Computed values

| compound | symmetry | system | functional | remark | result |
|---|---|---|---|---|---|
| cubic Al₂Pd | Fm3̄m | Pb atom occupying a Pd lattice site, site fraction 1/16 | OFR2 | doubtful | density of states within about 0.4 eV of the Fermi energy 0.344 states/eV per atom |
| CoNiAgAl3 | I4/mmm | - | HSE06 | - | density of states within about 0.4 eV of the Fermi energy 0.377 states/eV per atom; Hill shear modulus 37.15 GPa; polycrystalline Young's modulus (Hill) 102.2 GPa; enthalpy of mixing ΔH_mix from the P4/mmm end members Co₂AgAl₃ and Ni₂AgAl₃ 49.30 meV atom⁻¹; νH 0.375; polycrystalline longitudinal elastic wave velocity vl 5.363 km s⁻¹ |
| Fe3Co3Ni4 | P3m1 | Zn substituting for Co (next to 6 Co, 3 Fe and 3 Ni), 16.7% Zn | MS-PBEl | - | density of states within about 0.4 eV of the Fermi energy 0.809 states/eV per atom; spin polarisation of the electronic states near the Fermi level -57.63 %; net spin magnetization integrated over the cell 29.44 Bohr magnetons; largest atomic spin magnetic moment 2.676 Bohr magnetons |
| trigonal RhHfP | P31m | - | rSCAN | - | density of states within about 0.4 eV of the Fermi energy 0.436 states/eV per atom |
| Ag4Sn2Se5 | R-3m | - | SCAN+rVV10 | - | density of states within about 0.4 eV of the Fermi energy 0.450 states/eV per atom |
| tetragonal Sn₃InAu₄Sr₂ | P4̄m2 | Mg atom occupying an In lattice site, site fraction 1/4 | PBEsol | - | density of states within about 0.4 eV of the Fermi energy 0.390 states/eV per atom |
| YNbSn | P4/nmm | neutral Y interstitial, 24-atom cell | optB88-vdW | - | density of states within about 0.4 eV of the Fermi energy 0.731 states/eV per atom |
| monoclinic GaPdCaSr | C2 | In atom occupying a Ga lattice site, site fraction 1/7 | PBEsol | - | density of states within about 0.4 eV of the Fermi energy 0.636 states/eV per atom |